Simulation summary

r²SCAN predicts that In2Ge2O7 (Fd-3m) has a shear modulus G of 97.8 GPa, a Young's modulus of 257 GPa, a Poisson's ratio σ of 0.31, a mass per unit volume of 7.00 g/cc, a bulk modulus B of 229 GPa and a universal anisotropic index of 0.50.
r²SCAN gives Al6Ag2Ba (P4/mmm) a shear modulus G of 24.0 GPa, a Young's modulus of 63.9 GPa, a Poisson's ratio σ of 0.33, a mass per unit volume of 4.64 g/cc, a bulk modulus B of 63.3 GPa and a universal anisotropic index of 14.
r²SCAN predicts that TiAsS (Immm) has a shear modulus G of 76.3 GPa, a Young's modulus of 186 GPa, a Poisson's ratio σ of 0.22, a mass per unit volume of 5.09 g/cc, a bulk modulus B of 108 GPa and a universal anisotropic index of 0.47.
r²SCAN gives InPtTi6 (Pm-3) a shear modulus G of 63.5 GPa, a Young's modulus of 164 GPa, a Poisson's ratio σ of 0.29, a mass per unit volume of 7.35 g/cc, a bulk modulus B of 129 GPa and a universal anisotropic index of 0.07.
r²SCAN gives AuLiF4 (C2/c) a shear modulus G of 17.0 GPa, a Young's modulus of 43.2 GPa, a Poisson's ratio σ of 0.27, a mass per unit volume of 6.05 g/cc, a bulk modulus B of 26.3 GPa and a universal anisotropic index of 2.1.
r²SCAN gives Sc2Mg2Co (I4/mmm) a shear modulus G of 42.7 GPa, a Young's modulus of 103 GPa, a Poisson's ratio σ of 0.21, a mass per unit volume of 3.25 g/cc, a bulk modulus B of 58.8 GPa and a universal anisotropic index of 0.87.
r²SCAN predicts that Pd2Au7 (P-31m) has a shear modulus G of 29.0 GPa, a Young's modulus of 82.2 GPa, a Poisson's ratio σ of 0.42, a mass per unit volume of 17.4 g/cc, a bulk modulus B of 161 GPa and a universal anisotropic index of 0.98.
r²SCAN gives Pr(HCO2)3 (R3m) a shear modulus G of 31.6 GPa, a Young's modulus of 84.0 GPa, a Poisson's ratio σ of 0.33, a mass per unit volume of 3.40 g/cc, a bulk modulus B of 80.6 GPa and a universal anisotropic index of 0.48.
r2SCAN+U predicts that LaMnFeO5 (Pbam) has a shear modulus G of 75.2 GPa, a Young's modulus of 197 GPa, a Poisson's ratio σ of 0.31, a mass per unit volume of 5.68 g/cc, a bulk modulus B of 173 GPa and a universal anisotropic index of 0.26.
r²SCAN gives Ru4CrV5 (P4/mmm) a shear modulus G of 105 GPa, a Young's modulus of 271 GPa, a Poisson's ratio σ of 0.29, a mass per unit volume of 8.92 g/cc, a bulk modulus B of 214 GPa and a universal anisotropic index of 0.05.
r²SCAN predicts that Hf2Zn2Al (Cmmm) has a shear modulus G of 76.0 GPa, a Young's modulus of 189 GPa, a Poisson's ratio σ of 0.24, a mass per unit volume of 9.91 g/cc, a bulk modulus B of 122 GPa and a universal anisotropic index of 0.27.
r²SCAN gives In2Zn2MgSr (P-3m1) a shear modulus G of 15.3 GPa, a Young's modulus of 41.5 GPa, a Poisson's ratio σ of 0.35, a mass per unit volume of 5.52 g/cc, a bulk modulus B of 45.5 GPa and a universal anisotropic index of 4.6.
r²SCAN predicts that Ti4AlSnC2 (P-6m2) has a shear modulus G of 113 GPa, a Young's modulus of 270 GPa, a Poisson's ratio σ of 0.19, a mass per unit volume of 5.22 g/cc, a bulk modulus B of 147 GPa and a universal anisotropic index of 0.00.
r²SCAN gives InZr4Ge (P4/mcc) a shear modulus G of 67.6 GPa, a Young's modulus of 169 GPa, a Poisson's ratio σ of 0.25, a mass per unit volume of 7.12 g/cc, a bulk modulus B of 111 GPa and a universal anisotropic index of 0.30.
r²SCAN predicts that RhWV6 (Cmmm) has a shear modulus G of 68.6 GPa, a Young's modulus of 187 GPa, a Poisson's ratio σ of 0.36, a mass per unit volume of 9.09 g/cc, a bulk modulus B of 227 GPa and a universal anisotropic index of 0.93.
Experimentally, Cu2ZnGeS4 (orthorhombic wurtz-stannite, Pmn21) has a density of 4.35 g/cm³ (calculated from X-ray cell). r²SCAN gives kesterite Cu2ZnGeS4 (I-4) a shear modulus G of 37.6 GPa, a Young's modulus of 98.0 GPa, a Poisson's ratio σ of 0.30, a mass per unit volume of 4.41 g/cc, a bulk modulus B of 83.0 GPa and a universal anisotropic index of 0.82.